r2SCAN with HSE06's shift predicts that a-HfO$_2$–SiO$_2$–Nb$_2$O$_5$ (54.5 mol% HfO$_2$, 40.8 mol% SiO$_2$, 4.7 mol% Nb$_2$O$_5$) (remark: a learned potential made the glass) has a computed Tauc gap of 4.683 eV and a refractive index at 633 nm of 1.839.
r2SCAN with HSE06's shift gives a-As$_{40}$Ge$_{20}$Te$_{40}$ (remark: a learned potential made the glass; this method failed a lab check: Tauc gap, between like materials) a computed Tauc gap of 0.684 eV.
r2SCAN with HSE06's shift predicts that a-Sb$_{59}$Te$_{10}$Se$_{31}$ (at.%) (remark: a learned potential made the glass; this method failed a lab check: Tauc gap, between like materials) has a computed Tauc gap of 0.477 eV.
r2SCAN with HSE06's shift gives a-As$_{21}$Sb$_{46}$Se$_{33}$ (at.%) (remark: a learned potential made the glass; this method failed a lab check: Tauc gap, between like materials) a computed Tauc gap of 0.630 eV.
r2SCAN with HSE06's shift predicts that a-Ga$_{19}$Ge$_{25}$Te$_{10}$Se$_{46}$ (at.%) (remark: a learned potential made the glass; this method failed a lab check: Tauc gap, between like materials) has a computed Tauc gap of 1.149 eV.
r2SCAN with HSE06's shift predicts that amorphous Si71Zr20B9 oxide (remark: a learned potential made the glass) has a computed Tauc gap of 6.070 eV and a refractive index at 633 nm of 1.571.
r2SCAN with HSE06's shift predicts that a-SiO$_2$–Al$_2$O$_3$–B$_2$O$_3$–ZrO$_2$ (43.1 mol% SiO$_2$, 20.1 mol% Al$_2$O$_3$, 18.8 mol% B$_2$O$_3$, 18.1 mol% ZrO$_2$) (remark: a learned potential made the glass) has a computed Tauc gap of 5.732 eV and a refractive index at 633 nm of 1.593.
r2SCAN with HSE06's shift gives amorphous Ta64Nb16Ti13La7 oxide (remark: a learned potential made the glass) a computed Tauc gap of 4.422 eV and a refractive index at 633 nm of 2.156.
r2SCAN with HSE06's shift predicts that amorphous Al95Si5 oxynitride with 23% N (remark: a learned potential made the glass) has a computed Tauc gap of 4.837 eV and a refractive index at 633 nm of 1.764.
r2SCAN with HSE06's shift predicts that a-SiO$_2$–MgO (63 mol% SiO$_2$, 37 mol% MgO) (remark: a learned potential made the glass) has a computed Tauc gap of 6.146 eV and a refractive index at 633 nm of 1.555.
r2SCAN with HSE06's shift gives a-Al$_2$O$_3$–TiO$_2$–BaO (35.1 mol% Al$_2$O$_3$, 52.7 mol% TiO$_2$, 12.2 mol% BaO) (remark: a learned potential made the glass) a computed Tauc gap of 4.317 eV and a refractive index at 633 nm of 1.947.
r2SCAN with HSE06's shift predicts that a-Ge$_{46}$Te$_{27}$Se$_{27}$ (at.%) (remark: a learned potential made the glass; this method failed a lab check: Tauc gap, between like materials) has a computed Tauc gap of 0.564 eV.
r2SCAN with HSE06's shift predicts that a-Si$_{0.62}$B$_{0.28}$Ca$_{0.1}$O$_{0.57}$N$_{0.79}$ (remark: a learned potential made the glass) has a computed Tauc gap of 4.749 eV and a refractive index at 633 nm of 1.785.
r2SCAN with HSE06's shift predicts that amorphous Ta72Hf19Al9 oxide (remark: a learned potential made the glass) has a computed Tauc gap of 4.787 eV and a refractive index at 633 nm of 2.076.
r2SCAN with HSE06's shift gives amorphous Hf62La38 oxide (remark: a learned potential made the glass) a computed Tauc gap of 5.435 eV and a refractive index at 633 nm of 2.067.
r2SCAN with HSE06's shift predicts that a-La$_2$O$_3$-Sc$_2$O$_3$-Al$_2$O$_3$ (molar ratio 39:31:30) (remark: a learned potential made the glass) has a computed Tauc gap of 5.410 eV and a refractive index at 633 nm of 1.946.